We ran r²SCAN+rVV10 on the (112) face of YCuAs2 (P4/nmm, no. 129) and found that its work function φ is 4.3 eV.
When the (0001) face of Ac5Si3 (P63/mcm, no. 193) (a different cut) is calculated with r2SCAN meta-GGA, the work function φ is 2.2 eV.
We ran r2SCAN meta-GGA on the (30-31) face of BaPt5 (P6/mmm, no. 191) and found that its work function φ is 4.2 eV.
When the (031) face of Ta5GaSi3 (Pnma, no. 62) is calculated with r2SCAN meta-GGA, the work function φ is 4.5 eV.
We ran r2SCAN meta-GGA on the (011) face of CoGeAs (P21/c, no. 14) and found that its work function φ is 4.6 eV.
We ran r2SCAN meta-GGA on the (10-10) face of Ti4Fe3Co (R-3m, no. 166) and found that its work function φ is 3.8 eV.
We ran r²SCAN+rVV10 on the (0001) face of Al2TiS4 (P-3m1, no. 164) and found that its work function φ is 3.2 eV.
We ran r²SCAN+rVV10 on the (110) face of NiIrGa2 (Fm-3m, no. 225) (without spin polarization) and found that its work function φ is 4.9 eV.
When the (10-10) surface of Li3La3Ni2Ge (P-62m) (no spin) is calculated with r2SCAN meta-GGA, the work function φ is 2.4 eV.
We ran DFT-LDA on the (103) surface of SmRu2Si2 (I4/mmm) and found that its work function φ is 4.4 eV.
We ran r2SCAN meta-GGA on the (110) face of Hf3Pt3CuInSn2 (Imm2, no. 44) and found that its work function φ is 4.0 eV.
We ran r²SCAN+rVV10 on the (10-13) face of BaCuSi (P63/mmc, no. 194) and found that its work function φ is 2.6 eV.
When the (001) surface of NbMoN3 (Cmcm) is calculated with GGA-PBEsol, the work function φ is 3.0 eV.
We ran r2SCAN meta-GGA on the (10-10) face of Pt2Sb3 (R-3, no. 148) and found that its work function φ is 4.7 eV.
We ran r2SCAN meta-GGA on the (100) surface of Ir2Ge5 (C2/c) and found that its work function φ is 4.6 eV.
When the (110) face of RuPtGa3 (I4mm, no. 107) is calculated with r2SCAN meta-GGA, the work function φ is 4.7 eV.
When the (01-14) face of Pd3Ag3Zn2Al4 (P-3m1, no. 164) is calculated with r2SCAN meta-GGA, the work function φ is 4.8 eV.
When the (0001) surface of Mn5Ge3 (P63/mcm) is calculated with r2SCAN meta-GGA, the work function φ is 4.0 eV.
When the (1-10) face of Pa2U2Hf5P10 (P-1, no. 2) is calculated with r2SCAN meta-GGA, the work function φ is 4.0 eV.
We ran r2SCAN meta-GGA on the (10-12) face of niobium phosphide (NbP) (P63/mmc, no. 194) and found that its work function φ is 4.2 eV.
We ran r2SCAN meta-GGA on the (0001) face of Hf4Sn2N3 (P-3m1, no. 164) and found that its work function φ is 5.0 eV.
We ran r2SCAN meta-GGA on the (110) face of Ti2WO (P4/nmm, no. 129) and found that its work function φ is 3.8 eV.
We ran r2SCAN meta-GGA on the (10-12) face of CsSc4SnO2Te2 (P-3m1, no. 164) and found that its work function φ is 3.0 eV.
We ran r2SCAN meta-GGA on the (310) face of iron monoboride (FeB) (Pnma, no. 62) and found that its work function φ is 5.0 eV.
We ran r2SCAN meta-GGA on the (0001) face of YRu2 (P63/mmc, no. 194) and found that its work function φ is 2.6 eV.
When the (11-20) face of Nb2Co3Ge (P63/mmc, no. 194) is calculated with r2SCAN meta-GGA, the work function φ is 4.3 eV.
We ran r2SCAN meta-GGA on the (0001) face of Zr2TaSn2C2 (P-3m1, no. 164) and found that its work function φ is 5.1 eV.
When the (111) face of HfNi3 (Pm-3m, no. 221) (without spin polarization) is calculated with r2SCAN meta-GGA, the work function φ is 4.7 eV.
We ran r2SCAN meta-GGA on the (221) face of TiFeIr2 (Fm-3m, no. 225) and found that its work function φ is 4.2 eV.
We ran r2SCAN meta-GGA on the (010) face of NbV5C3 (C2/m, no. 12) and found that its work function φ is 3.5 eV.
When the (151) face of ScNb2Al3 (Cmmm, no. 65) is calculated with r2SCAN meta-GGA, the work function φ is 4.0 eV.
When the (001) face of TiMo2Au (P4/nmm, no. 129) is calculated with r2SCAN meta-GGA, the work function φ is 4.9 eV.